r2SCAN on r2SCAN+rVV10 geometries run on clean (-111) face of ZrO2 in the monoclinic phase, surface O atom (bonded to H and 2 Zr; 0.1 Å above the adsorbate-free surface's top heavy atom) beside reacted HF (split into F (on Zr) and H (on O)), 0.75 nm⁻² coverage (remark: other products may be lower) finished: Bader effective charge of oxygen in the ground state = -1.32 e, O Bader charge (core-hole state, incl. hole charge) = -0.80 e
r2SCAN on r2SCAN+rVV10 geometries run on pristine α-Al2O3(0001), surface O atom (bonded to H and 3 Al; donating an H bond to O; 0.1 Å below the adsorbate-free surface's top heavy atom) beside reacted hexafluoroacetylacetone (enol) (split into C5HF6O2 (on Al) and H (on O)), 0.73 nm⁻² coverage (remark: other products may be lower) finished: Bader effective charge of oxygen in the ground state = -1.53 e, O Bader charge (core-hole state, incl. hole charge) = -0.97 e
DFT-r2SCAN run on SiC [P63mc, no. 186], substitutional O on the C site at the (4,2) single Shockley stacking fault on the (0001) plane, 6H, Zhdanov sequence towards the Si face, q = 0 finished: Bader charge on O at the site closest to the fault plane = -1.73 e, distance between oxygen and its closest atom, for O on the site nearest the fault plane = 1.877 Å, Bader charge of O far from the fault = -1.70 e, O nearest-neighbour distance far from the fault plane = 1.675 Å, defect relaxation volume away from the fault, in the bulk-like region = 2.7 Å³
DFT-r2SCAN run on InGaZnO4 [P2/m, no. 10], defect pair of a Mg dopant on a Zn site and a Zn vacancy (MgZn–VZn), -2 charge state, Ga and Zn arranged in ordered rows finished: QTAIM charge of a single O atom 1.4 Å away from the defect centre = -1.33 e, QTAIM charge of a single O atom 1.7 Å away from the defect centre = -1.36 e, average Bader charge of 2 O atoms 2.8 Å from the defect center (lower-valued of 2 types at that distance) = -1.38 e, 2-atom average QTAIM charge for the higher-valued of 2 kinds of O site 2.8 Å from the defect centre = -1.27 e, Ga Bader charge averaged over 4 atoms located 2.8 Å from the center of the defect = 1.92 e, partial charge q from Bader analysis of one O atom 3.4 Å away from the defect center, the lower in signed value of 2 types there = -1.33 e
DFT-r2SCAN run on monoclinic HfO2 [P21/c, no. 14], interstitial C atom (C_i), defect charge of +2 finished: QTAIM charge of a single O atom 3.4 Å away from the defect centre = -1.35 e, QTAIM charge of a single O atom 4.1 Å away from the defect centre = -1.33 e, QTAIM charge of a single O atom 4.4 Å away from the defect centre = -1.33 e
r2SCAN on r2SCAN+rVV10 geometries run on OH-terminated α-cristobalite SiO2(101) bearing 4.9 single Si–OH groups per square nanometer, O atom (in C4H12NOSi; bonded to H and Si; accepting an H bond from O, donating an H bond to O) of the adsorbed product of the step O-SiH2(NEt2)* + N2O → O-SiH(NEt2)(OH)* + N2 (earlier: SiH2(NEt2)2 binds at O-H and loses NEt2 as HNEt2), 0.61 nm⁻² coverage (remark: the product may have lower forms) finished: Bader effective charge of oxygen in the ground state = -1.49 e, O Bader charge (core-hole state, incl. hole charge) = -0.87 e, Bader electrons gained by the adsorbate upon core-hole creation (overestimates the charge transfer) = 0.13
r2SCAN on r2SCAN+rVV10 geometries run on pristine (010) facet of Pnma NiSi (smallest lattice constant b), O atom (bonded to W, and to Si of the surface) of intact adsorbed WOCl4, 0.89 nm⁻² coverage (remark: the thin slab distorts; the surface is metastable, as it has a lower form; at best metastable, as a reacted form is lower) finished: Bader effective charge of oxygen in the ground state = -1.27 e, O Bader charge (core-hole state, incl. hole charge) = -0.84 e, Bader electrons gained by the adsorbate upon core-hole creation (overestimates the charge transfer) = 0.75
DFT-r2SCAN run on Ru2Al3 [I4/mmm], O migration by the interstitial mechanism, at the highest saddle for diffusion within the (001) plane, O next to 4 Al and 2 Ru finished: q_Bader(O) = -1.69 e, oxygen atomic volume V from Bader partitioning = 10.2 Å³
DFT-r2SCAN run on HfZrO4 [Pc], La on Hf's site, polar orthorhombic phase, Hf and Zr in alternate (001) planes, charge -1 finished: QTAIM charge of a single O atom 2.2 Å away from the defect centre = -1.31 e, QTAIM charge of a single O atom 2.3 Å away from the defect centre = -1.33 e, O Bader charge averaged over 4 atoms located 2.4 Å from the center of the defect = -1.33 e, QTAIM charge of a single O atom 2.5 Å away from the defect centre = -1.33 e, QTAIM charge of a single O atom 3.0 Å away from the defect centre = -1.34 e, QTAIM charge of a single O atom 3.5 Å away from the defect centre = -1.32 e
r2SCAN on r2SCAN+rVV10 geometries run on adsorbate-free Co(0001), O atom (in CH3O2S; bonded to S, and to 2 Co of the surface) of reacted MeSO3H (split into CH3O2S (on Co) and OH (on Co)), 1.19 nm⁻² coverage (remark: other products may be lower) finished: Bader effective charge of oxygen in the ground state = -1.25 e, O Bader charge (core-hole state, incl. hole charge) = -0.79 e, Bader electrons gained by the adsorbate upon core-hole creation (overestimates the charge transfer) = 0.60
DFT-r2SCAN run on bixbyite In2O3 [Ia-3, no. 206], C dopant on an O site (CO), charge +2, atom: O with 1 C at 1.28 Å and 2 In at 2.34 to 2.39 Å, 1.3 Å from the defect finished: ground-state partial charge on oxygen from Bader analysis = -1.27 e, defect-induced change in the Bader charge on oxygen = 0.02 e
r2SCAN on r2SCAN+rVV10 geometries run on O/TiN(111) (1 ML in bulk-continuation N sites, 1/3 of the O present as OH), surface O atom (bonded to 3 Ti; level with the adsorbate-free surface's top heavy atom) beside reacted O2 (turned into HO2 (with H from the slab, on Ti)), 1.08 nm⁻² coverage (remark: an idealized termination; other products may be lower) finished: Bader effective charge of oxygen in the ground state = -1.23 e, O Bader charge (core-hole state, incl. hole charge) = -0.79 e
DFT-r2SCAN run on anatase (TiO2), defect pair of a Ti vacancy and an interstitial H atom (V_Ti–H_i), charge -3, atom: O with 1 H at 0.99 Å and 2 Ti at 1.97 Å, 1.0 Å from the defect finished: ground-state partial charge on oxygen from Bader analysis = -1.27 e, defect-induced change in the Bader charge on oxygen = -0.11 e
r2SCAN on r2SCAN+rVV10 geometries run on adsorbate-free Si(100) with buckled Si-Si dimers in a p(2×2) arrangement, O atom (bonded to C, and to Si of the surface; O-C 1.31 Å, O-surface Si 1.83 Å) of intact adsorbed Mo(CO)6, 0.85 nm⁻² coverage (remark: at best metastable, as a reacted form is lower; less sure, as electrons probably drifted into a level that the hole pulls down) finished: O Bader charge (core-hole state, incl. hole charge) = -0.83 e, Bader electrons gained by the adsorbate upon core-hole creation (overestimates the charge transfer) = 0.36
r2SCAN on r2SCAN+rVV10 geometries run on gaseous ozone (O3), O atom (bonded to O; one of 2 alike), molecule in isolation finished: Bader effective charge of oxygen in the ground state = -0.10 e, O Bader charge (core-hole state, incl. hole charge) = 0.10 e
r2SCAN on r2SCAN+rVV10 geometries run on Si0.5Ge0.5(100) surface with OH bound to the Si atom and H to the Ge atom of each dimer, on alternating sides of the row, O atom (in CO2; bonded to C, and to Si of the surface) of reacted CO2 (inserted into a surface Ge-Si bond), 0.82 nm⁻² coverage (remark: one random arrangement of the alloy; other products may be lower) finished: Bader effective charge of oxygen in the ground state = -1.41 e, O Bader charge (core-hole state, incl. hole charge) = -0.82 e, Bader electrons gained by the adsorbate upon core-hole creation (overestimates the charge transfer) = 0.41
DFT-r2SCAN run on hafnon (HfSiO4), O vacancy (VO), defect charge of +2 finished: O Bader charge averaged over 2 atoms located 2.8 Å from the center of the defect = -1.48 e, O Bader charge averaged over 2 atoms located 3.0 Å from the center of the defect = -1.48 e, QTAIM charge of a single Si atom 3.3 Å away from the defect centre = 3.19 e, O Bader charge averaged over 2 atoms located 3.4 Å from the center of the defect = -1.48 e, partial charge q from Bader analysis of one O atom 4.2 Å away from the defect center, the lower in signed value of 2 types there = -1.61 e, q_Bader(O) for one atom 4.2 Å from the defect center (higher of 2 distinct values at this distance) = -1.44 e
r2SCAN on r2SCAN+rVV10 geometries run on adsorbate-free Ir(111), O atom (in C4O4W; bonded to C; O-C 1.15 Å; one of 3 alike) of reacted W(CO)6 (split into C4O4W (on Ir) and 2 × CO (on Ir)), 0.98 nm⁻² coverage (remark: other products may be lower) finished: Bader effective charge of oxygen in the ground state = -1.12 e, O Bader charge (core-hole state, incl. hole charge) = -0.73 e, Bader electrons gained by the adsorbate upon core-hole creation (overestimates the charge transfer) = 0.89, range of initial-state O 1s core-level shifts among like atoms (max − min) = 0.50 eV
r2SCAN on r2SCAN+rVV10 geometries run on (110) surface of molybdenum with a 2×1 superstructure of oxygen in threefold hollows at half-monolayer coverage, O atom (bonded to H and C, and to 2 Mo of the surface) of intact adsorbed BuOH, 0.89 nm⁻² coverage finished: Bader effective charge of oxygen in the ground state = -1.23 e, O Bader charge (core-hole state, incl. hole charge) = -0.83 e, Bader electrons gained by the adsorbate upon core-hole creation (overestimates the charge transfer) = 0.35
DFT-r2SCAN run on beta-Ga2O3 [C2/m], Al on Ga's site next to F on O's site, charge +1, on the Ga site with 6 O at 1.94 to 2.07 Å and the O site with 3 Ga at 1.84 to 1.94 Å finished: O Bader charge averaged over 3 atoms located 2.1 Å from the center of the defect = -1.39 e, QTAIM charge of a single O atom 2.2 Å away from the defect centre = -1.40 e, QTAIM charge of a single Ga atom 2.6 Å away from the defect centre = 1.99 e, QTAIM charge of a single Ga atom 2.7 Å away from the defect centre = 1.94 e, QTAIM charge of a single O atom 2.9 Å away from the defect centre = -1.40 e, QTAIM charge of a single O atom 3.0 Å away from the defect centre = -1.29 e
r2SCAN on r2SCAN+rVV10 geometries run on H_fcc/Ru(0001) at θ_H = 1, O atom (in C3H2CoNO4; bonded to N, and to 2 Ru of the surface) of reacted Co(CO)3(NO) (turned into C3HCoNO4 (with H from the slab, on H and Ru)), 0.99 nm⁻² coverage (remark: other products may be lower) finished: Bader effective charge of oxygen in the ground state = -0.63 e, O Bader charge (core-hole state, incl. hole charge) = -0.46 e, Bader electrons gained by the adsorbate upon core-hole creation (overestimates the charge transfer) = 0.75
DFT-r2SCAN run on rutile SnO2 [P42/mnm], vacancy of Sn next to interstitial H, charge -3 finished: QTAIM charge of a single O atom 1.5 Å away from the defect centre = -1.33 e, O Bader charge averaged over 3 atoms located 2.2 Å from the center of the defect = -1.21 e, QTAIM charge of a single O atom 2.3 Å away from the defect centre = -1.25 e, QTAIM charge of a single O atom 2.8 Å away from the defect centre = -1.25 e, QTAIM charge of a single Sn atom 2.8 Å away from the defect centre = 2.57 e, QTAIM charge of a single Sn atom 3.2 Å away from the defect centre = 2.57 e
DFT-r2SCAN run on TiSi2 [Fddd], O trapped at a vacancy of Ti, O next to 2 Si finished: q_Bader(O) = -1.64 e, oxygen atomic volume V from Bader partitioning = 12.3 Å³
r2SCAN on r2SCAN+rVV10 geometries run on clean RuAl(110), O atom (bonded to C, and to Ru of the surface; one of 3 alike) of intact adsorbed tricarbonyl(2,3-dimethylbutadiene)ruthenium, 1.00 nm⁻² coverage (remark: at best metastable, as a reacted form is lower) finished: Bader effective charge of oxygen in the ground state = -1.14 e, O Bader charge (core-hole state, incl. hole charge) = -0.76 e, Bader electrons gained by the adsorbate upon core-hole creation (overestimates the charge transfer) = 0.87, range of initial-state O 1s core-level shifts among like atoms (max − min) = 0.07 eV